[PBEsol+DMFT] CoTeS in Pmn21: largest instantaneous moment of a d shell = 1.480 μB
[PBEsol+DMFT] Ca4Co3Ir3Pb2 in R-3m, superlattice with 2/2 periodicity: largest instantaneous moment of a d shell = 1.499 μB